Calculated properties

[r2SCAN+rVV10] rearranged model of free-OH-bearing amorphous SiO2 with HF adsorbed at an areal density of 4.1 nm⁻², 1.45 nm² cell (remark: a rebuilt layer, which a real surface needn't reach; one patch of a glass that a learned potential made): back bonds broken per computational cell = 13
[r2SCAN+rVV10] initially bare Cu(111), after adsorbing 4.6 Cl per nm², 0.66 nm² cell: back bonds broken per computational cell = 0.0
[r2SCAN+rVV10] initially bare bixbyite In2O3(111), after replacing 10.1 O per nm² by 2 F each, 1.78 nm² cell (remark: a rebuilt layer, which a real surface needn't reach): back bonds broken per computational cell = 1
[r2SCAN+rVV10] H/RuAl(110) with 4.0 H atoms nm⁻² adsorbed on the originally clean surface, 1.00 nm² cell (remark: r2SCAN+rVV10's magnetism here may be an artefact): back bonds broken per computational cell = 0.0
[r2SCAN+rVV10] (0001) surface of ruthenium with a quarter monolayer of oxygen in a (2×2) array of hcp hollows, following uptake of 4.0 fluorine atoms per square nanometer, 1.01 nm² cell: back bonds broken per computational cell = 0.0
[r2SCAN+rVV10] GaN(0001), with OH on three in four of the top Ga atoms and H2O on the rest, after replacing 5.7 OH per nm² by F, 1.05 nm² cell (remark: the polar slab has an unscreened field; the starting surface has a lower form): back bonds broken per computational cell = 0.0
[r2SCAN+rVV10] initially clean rutile TiO2(110) with 5.2 O atoms per nm² each replaced by 2 Cl atoms, 1.15 nm² cell (remark: a rebuilt layer, which a real surface needn't reach; sensitive to the slab's thickness): back bonds broken per computational cell = 3
[r2SCAN+rVV10] initially bare TiN(100), after replacing 5.6 N per nm² by O, 0.71 nm² cell: back bonds broken per computational cell = 0.0
[r2SCAN+rVV10] O/NiAl(110) with 8.7 O atoms nm⁻² adsorbed on the originally clean surface, 0.92 nm² cell (remark: a rebuilt layer, which a real surface needn't reach; r2SCAN+rVV10's magnetism here may be an artefact): back bonds broken per computational cell = 26
[r2SCAN+rVV10] HF/m-HfO2(-111) at a coverage of 0.8 HF per nm², starting from the clean surface, 1.31 nm² cell (remark: a rebuilt layer, which a real surface needn't reach): back bonds broken per computational cell = 1
[r2SCAN+rVV10] a rearranged form of amorphous InGaZnO4 with OH, after adsorbing 3.4 HF per nm², 1.16 nm² cell (remark: a rebuilt layer, which a real surface needn't reach; one patch of a glass that a learned potential made): back bonds broken per computational cell = 3
[r2SCAN+rVV10] HBr-covered InP(110) (8.2 HBr/nm², initially bare), 1.47 nm² cell (remark: a rebuilt layer, which a real surface needn't reach): back bonds broken per computational cell = 11
[r2SCAN+rVV10] initially unpassivated platinum (111) surface with iodine adsorbed to an areal density of 1.2 atoms/nm², 0.80 nm² cell (remark: r2SCAN+rVV10's magnetism here may be an artefact): back bonds broken per computational cell = 0.0
[r2SCAN+rVV10] Si0.5Ge0.5(100)-(2×1) with one H per dimer atom, after Br substitution of 6.5 H per nm², 1.23 nm² cell (remark: one random arrangement of the alloy): back bonds broken per computational cell = 0.0
[r2SCAN+rVV10] hydroxylated hexagonal La2O3(0001) (rearranged, surface OH) with 3.3 HF/nm² adsorbed, 1.20 nm² cell (remark: a rebuilt layer, which a real surface needn't reach): back bonds broken per computational cell = 10
[r2SCAN+rVV10] (2×1)-reconstructed Si(100) with one H on every dimer atom after H→F exchange of 0.8 per nm², 1.18 nm² cell: back bonds broken per computational cell = 0.0
[r2SCAN+rVV10] initially bare Ge(100), with buckled dimers (p(2×2)), after adsorbing 3.1 N per nm², 1.28 nm² cell (remark: a rebuilt layer, which a real surface needn't reach): back bonds broken per computational cell = 7
[r2SCAN+rVV10] initially bare Al(111), after adsorbing 10.9 F per nm², 0.83 nm² cell (remark: a rebuilt layer, which a real surface needn't reach): back bonds broken per computational cell = 17
[r2SCAN+rVV10] initially unpassivated molybdenum (100) surface with fluorine adsorbed to an areal density of 5.1 atoms/nm², 0.79 nm² cell (remark: r2SCAN+rVV10's magnetism here may be an artefact): back bonds broken per computational cell = 0.0
[r2SCAN+rVV10] initially unpassivated palladium (111) surface with hydrogen adsorbed to an areal density of 3.8 atoms/nm², 0.79 nm² cell (remark: its electronic state is in doubt; r2SCAN+rVV10's magnetism here may be an artefact): back bonds broken per computational cell = 0.0
[r2SCAN+rVV10] initially bare cubic TaN(100), after adsorbing 7.8 F per nm², 0.77 nm² cell (remark: r2SCAN+rVV10's magnetism here may be an artefact; the starting surface has a lower form): back bonds broken per computational cell = 0.0
[r2SCAN+rVV10] H/ZnO(10-10) (wurtzite, 6.0 H nm⁻² on the clean surface), 1.34 nm² cell: back bonds broken per computational cell = 0.0
[r2SCAN+rVV10] initially unpassivated iridium (100) surface with hydrogen adsorbed to an areal density of 13.6 atoms/nm², 1.18 nm² cell: back bonds broken per computational cell = 0.0
[r2SCAN+rVV10] monolayer MoS2, after adsorbing 8.6 O per nm², 1.40 nm² cell (remark: a rebuilt layer, which a real surface needn't reach): back bonds broken per computational cell = 12
[r2SCAN+rVV10] surface formed by adsorbing 7.1 F per nm² on clean NiSi(010) (Miller indices in the Pnma cell whose shortest axis is b), 1.13 nm² cell (remark: a rebuilt layer, which a real surface needn't reach; the starting surface has a lower form): back bonds broken per computational cell = 4
[r2SCAN+rVV10] initially clean monoclinic ZrO2(-111) with 5.3 × 10¹⁴ O atoms per cm² replaced, each by 2 F atoms, 1.33 nm² cell: back bonds broken per computational cell = 0.0
[r2SCAN+rVV10] AlN(10-10), with one NH2 on each top Al and one H on each top N, after replacing 6.5 NH2 per nm² by Cl, 0.93 nm² cell: back bonds broken per computational cell = 0.0
[r2SCAN+rVV10] hydroxylated α-Al2O3(0001) with 15.3 bridging OH/nm², after substitution of 0.7 OH/nm² by Cl, 1.37 nm² cell: back bonds broken per computational cell = 0.0
[r2SCAN+rVV10] hydroxylated MgO (111) facet (initially 13.1 bridging OH/nm²) at a surface uptake of 2.2 HF/nm², 0.92 nm² cell (remark: a rebuilt layer, which a real surface needn't reach): back bonds broken per computational cell = 6
[r2SCAN+rVV10] (010)-oriented β-Ga2O3 with a hydroxylated surface (5.8 terminal and 5.8 bridging OH/nm² before exchange) on which chlorine has displaced 5.8 OH/nm², 1.37 nm² cell: back bonds broken per computational cell = 0.0
[r2SCAN+rVV10] initially unpassivated nickel (100) surface with sulfur adsorbed to an areal density of 12.5 atoms/nm², 0.96 nm² cell (remark: a rebuilt layer, which a real surface needn't reach; this coverage is unstable against its neighbours, or a lower structure was missed): back bonds broken per computational cell = 12
[r2SCAN+rVV10] β-Si3N4(0001) with 6.0 NH2 and 6.0 NH per nm², after replacing 0.7 NH2 per nm² by Br, 1.50 nm² cell: back bonds broken per computational cell = 0.0